4H-SiC (P63mc): calculated and measured properties

C11. Calculations give 398.6 GPa with GFN1-xTB (tight binding), 457.6 GPa with PET-MAD-S 1.6 (machine-learned potential), 531.3 GPa with HSE, 527 GPa with r²SCAN, 496.9 GPa with GGA-PBEsol, 484 GPa with PET-OMat-S (machine-learned potential), 474.1 GPa with PET-OMAD-S (machine-learned potential) and 512.1 GPa with LDA. In the lab it is 502 GPa (hexagonal (4H, 6H), single crystal, one value given for both 4H and 6H).

C33. Calculations give 537.5 GPa with PET-OMat-S (machine-learned potential), 454.7 GPa with GFN1-xTB (tight binding), 576 GPa with r²SCAN, 581.6 GPa with HSE, 503.5 GPa with PET-MAD-S 1.6 (machine-learned potential), 545.8 GPa with GGA-PBEsol, 564.7 GPa with LDA and 530.9 GPa with PET-OMAD-S (machine-learned potential). Measurements give 565 GPa (hexagonal (4H, 6H), single crystal, one value given for both 4H and 6H).

C13. Calculations give 49.37 GPa with r²SCAN, 54.7 GPa with PET-MAD-S 1.6 (machine-learned potential), 83.28 GPa with GFN1-xTB (tight binding), 56.31 GPa with HSE, 49.28 GPa with PET-OMat-S (machine-learned potential), 53.33 GPa with PET-OMAD-S (machine-learned potential), 55.42 GPa with LDA and 58.27 GPa with GGA-PBEsol. In the lab it is 52 GPa (4H, 300 K) and 56 GPa (hexagonal (4H, 6H), single crystal, one value given for both 4H and 6H).

Lattice constant a. Calculations give 3.077 Å with r²SCAN, 3.063 Å with LDA, 3.08 Å with GGA-PBEsol, 3.089 Å with rev-vdW-DF2, 3.071 Å with HSE and 3.094 Å with GGA-PBE. In the lab it is 3.079 Å (4H), 3.09 Å (4H, 300 K), 3.08 Å (4H, may contain about 1 at% Al, X-ray diffraction) and 3.073 Å (4H).

Band gap. Calculations give 3.17 eV with HSE, 3.86 eV with PBEsol0, 2.61 eV with r²SCAN, 3.09 eV with HLE17, 3.16 eV with HSE12s, 2.18 eV with LDA, 2.23 eV with PBE+D4, 2.59 eV with SCAN, 4.08 eV with PBE0, 3.18 eV with mBJ, 2.11 eV with PBEsol+SOC, 3.43 eV with GW (G₀W₀@HSE06), 3.01 eV with MGGAC and 3.07 eV with GW (G₀W₀@PBE). In the lab it is 3.3 eV (4H, approximate).

Density. Calculations give 3.24 g/cm³ with r2SCANh, 3.24 g/cm³ with HSE, 3.222 g/cm³ with r²SCAN, 3.216 g/cm³ with GGA-PBEsol, 3.259 g/cm³ with LDA, 3.172 g/cm³ with GGA-PBE, 3.27 g/cm³ with HSEsol, 3.23 g/cm³ with r2SCAN+rVV10 and 3.182 g/cm³ with rev-vdW-DF2. Experiment gives 3.16 g/cm³ (4H).

Electron mass. Calculations give 0.538 m_e with GFN1-xTB (tight binding), 0.346 m_e with r²SCAN, 0.36 m_e with LDA (VWN), 0.362 m_e with GLLB-SC, 0.357 m_e with LDA, 0.349 m_e with GGA-PBEsol, 0.359 m_e with RPBE, 0.353 m_e with revPBE, 0.343 m_e with HSE, 0.358 m_e with PBE+D3(BJ), 0.352 m_e with MS2, 0.351 m_e with PBE+rVV10L, 0.36 m_e with r2SCAN+rVV10 and 0.355 m_e with GGA-PBE. Experiment gives 0.36 m_e (4H, conductivity) and 0.4 m_e (4H, per valley with 3 valleys, used for Richardson constant on (0001)).

Electronic dielectric constant. Calculations give 7.101 with GGA-PBE, 6.25 with r2SCAN shifted to the HSE06 gap, 6.6 with r2SCAN, on the structure from r2SCANh, 6.62 with r²SCAN, 7.2 with GGA-PBEsol, 7.07 with PBE+D3(BJ), 7.139 with LDA, 7.186 with AM05, 6.47 with HSE and 7.221 with PBEsol+D3(BJ). In the lab it is 6.78 (4H, along c) and 6.56 (4H, in the basal plane).

Debye temperature. Calculations give 994.6 K with GFN1-xTB (tight binding), 1145 K with GGA-PBE, 1194 K with r²SCAN, 1164 K with LDA, 1115 K with PET-OMAD-S (machine-learned potential), 1144 K with GGA-PBEsol, 938.4 K with SevenNet-0 (machine-learned potential), 1190 K with HSE, 1142 K with PET-OMat-S (machine-learned potential) and 1041 K with EDIP (force field). Measurements give 1300 K (4H, 300 K) and 1297 K (4H).

Hole mobility at 300 K. Calculations give 126.8 cm²/(V s) with PBEsol on HSE06 bands + spin-orbit coupling. Experiment gives 120 cm²/(V s) (4H, 300 K) and 115 cm²/(V s) (4H).